Simulation summary

crystal, symmetry, case, method, remark, result, measured
Mg₃Ir₂RhGa₃, #189, -, DFT-HSE06, -, density of states within about 0.2 eV of the Fermi energy 0.291 states/eV per atom, -
YZnSn2, P4/nmm, -, TM, -, density of states within about 0.2 eV of the Fermi energy 0.408 states/eV per atom, -
TiV₃, #129, -, vdW-DF3-opt2, -, density of states within about 0.2 eV of the Fermi energy 1.747 states/eV per atom, -
Nb4B2SnSb, P-6m2, on the lattice of Nb4B2SnAs, HISS, -, density of states within about 0.2 eV of the Fermi energy 0.225 states/eV per atom, -
WSi, P4/nmm, -, DFT-HSE06, -, density of states within about 0.2 eV of the Fermi energy 0.196 states/eV per atom; average vF 5.157 10⁵ m/s, -
Sc3SeS, P2/m, -, DFT-PBEsol, -, density of states within about 0.2 eV of the Fermi energy 0.883 states/eV per atom; Hill-averaged shear modulus GH 44.64 GPa; isotropic Young's modulus in the Voigt–Reuss–Hill (VRH) scheme 113.4 GPa; isotropic Poisson ratio (VRH) 0.270; polycrystalline P-wave velocity 5.887 km/s; isotropic aggregate VS 3.306 km/s, -
MgIr₃, #44, -1.5% biaxial strain in the (001) plane, DFT (LDA), -, "density of states within about 0.2 eV of the Fermi energy 0.443 states/eV per atom; average vF 5.866 10⁵ m/s; strain energy 11.03 meV/atom; average in-plane normal stress (+ tensile, − compressive) -8.649 GPa", -
NaAgBr6, R-3, -, rev-vdW-DF2, -, density of states within about 0.2 eV of the Fermi energy 0.908 states/eV per atom, -
SnVS₃Se, #156, -, rVV10, -, density of states within about 0.2 eV of the Fermi energy 0.596 states/eV per atom; spin polarisation of the electronic states near the Fermi level -33.68 %; highest spin moment of any atom 0.610 Bohr magnetons, -
MnCo, #221, -, DFT-r2SCAN, -, density of states within about 0.2 eV of the Fermi energy 0.752 states/eV per atom; average vF 3.619 10⁵ m/s; spin polarisation of the electronic states near the Fermi level 83.90 %; highest spin moment of any atom 3.075 Bohr magnetons, -
HgCu, #187, -, DFT (LDA), -, density of states within about 0.2 eV of the Fermi energy 0.301 states/eV per atom, -
Hf₃W₃Ge₂Si, #189, on the lattice of Ti3W3Ge2Si, DFT (LDA), -, density of states within about 0.2 eV of the Fermi energy 0.828 states/eV per atom, -
NbZrTa2N4, Pmm2, on the lattice of HfZrTa2N4, r2SCAN+rVV10, -, density of states within about 0.2 eV of the Fermi energy 0.321 states/eV per atom, -
white tin (Sn), -, +0.8% biaxial strain in the (100) plane, DFT-r2SCAN, -, "density of states within about 0.2 eV of the Fermi energy 0.447 states/eV per atom; average vF 13.06 10⁵ m/s; strain energy 0.717 meV/atom; average in-plane normal stress (+ tensile, − compressive) 0.633 GPa", -
FeGe2, I4/mcm, "+2.4% biaxial strain in the (110) plane, other dimensions held", DFT-PBEsol, -, "density of states within about 0.2 eV of the Fermi energy 0.524 states/eV per atom; spin polarisation of the electronic states near the Fermi level -19.25 %; highest spin moment of any atom 1.294 Bohr magnetons; strain energy 16.89 meV/atom; average in-plane normal stress (+ tensile, − compressive) 7.606 GPa", "unstrained FeGe2 (I4/mcm): ordered moment 1 μB (for Fe, 4.2 K, approximate)"
RuCu3, Cmmm, -, DFT-r2SCAN, -, density of states within about 0.2 eV of the Fermi energy 0.337 states/eV per atom; unscreened plasma energy averaged over polarisation directions 5.639 eV; orientation-averaged ρλ product 11.42 10⁻¹⁶ Ω m², -
NbAg₂Cu, #123, -, DFT (LDA), "doubtful: a missing or small moment may come from starting with too little spin, or none", density of states within about 0.2 eV of the Fermi energy 2.065 states/eV per atom; average vF 1.639 10⁵ m/s, -
HfVSe₄, #10, -, DFT-r2SCAN, -, density of states within about 0.2 eV of the Fermi energy 0.340 states/eV per atom; spin polarisation of the electronic states near the Fermi level 61.81 %; highest spin moment of any atom 1.471 Bohr magnetons, -
Ga₂Sb, #194, +2.4% uniaxial strain along [0001], optB86b-vdW, -, density of states within about 0.2 eV of the Fermi energy 0.413 states/eV per atom, -
MoIrNiZn, #119, -, DFT-PBEsol, -, density of states within about 0.2 eV of the Fermi energy 0.772 states/eV per atom; average vF 2.633 10⁵ m/s; Hill-averaged shear modulus GH 75.67 GPa; isotropic Young's modulus in the Voigt–Reuss–Hill (VRH) scheme 206.5 GPa; elastic stiffness constant C11 291.4 GPa; elastic stiffness constant C12 230.9 GPa, -
YAuAl₂, #63, -, r2SCAN+SOC, -, density of states within about 0.2 eV of the Fermi energy 0.287 states/eV per atom, -
W3CuAl2, P2/m, on the lattice of Ti3CuAl2, DFT-PBEsol, -, density of states within about 0.2 eV of the Fermi energy 0.635 states/eV per atom; unscreened plasma energy averaged over polarisation directions 5.187 eV; orientation-averaged ρλ product 10.12 10⁻¹⁶ Ω m², -
Ti₂VPd₃Ge₃, #38, -, r2SCAN+SOC, not the ground state; doubtful, density of states within about 0.2 eV of the Fermi energy 0.667 states/eV per atom, -
HfZr₂C₂, #166, on the lattice of HfTi2C2, DFT-HSE06, -, density of states within about 0.2 eV of the Fermi energy 0.253 states/eV per atom, -
Si7C, Cm, -, DFT-PBEsol, -, density of states within about 0.2 eV of the Fermi energy 0.108 states/eV per atom, -
Nb2GaC, R-3m, -, DFT-PBEsol, -, density of states within about 0.2 eV of the Fermi energy 0.438 states/eV per atom; average vF 4.882 10⁵ m/s; unscreened plasma energy averaged over polarisation directions 4.894 eV; in-plane Drude plasma frequency 4.920 eV; unscreened plasma frequency along c 4.842 eV; orientation-averaged ρλ product 11.82 10⁻¹⁶ Ω m², -
V3Ni2, I4/mmm, -1% uniaxial strain along [001], DFT-HSE06, -, density of states within about 0.2 eV of the Fermi energy 0.624 states/eV per atom, -
BaAu₂ZnGa, #119, -, optB86b-vdW, -, density of states within about 0.2 eV of the Fermi energy 0.502 states/eV per atom, -
Sc₂MoB₆, #191, -, DFT-HSE06, -, density of states within about 0.2 eV of the Fermi energy 0.118 states/eV per atom, -
Ni₂B, #140, "+2% biaxial strain in the (001) plane, other dimensions held", v2-sregTM, -, density of states within about 0.2 eV of the Fermi energy 0.663 states/eV per atom, -
V₂In, #139, -, N12, -, density of states within about 0.2 eV of the Fermi energy 0.732 states/eV per atom; average vF 3.376 10⁵ m/s, -
B2 NiMn, Pm-3m, -, r2SCAN+SOC, -, density of states within about 0.2 eV of the Fermi energy 0.538 states/eV per atom; highest spin moment of any atom 3.854 Bohr magnetons; largest magnitude of the atomic orbital moment μL 0.047 Bohr magnetons, -